Calculated properties

* MnRh2Sb (manganese rhodium antimonide) (I4/mmm): optB88-vdW cell volume per atom 15.8 Å3/atom
* Sr3Al3Si2SbO14 (P321), +1.5% biaxial strain in the (0001) plane: MACE-MPA-0 (machine-learned potential) cell volume per atom 13.4 Å3/atom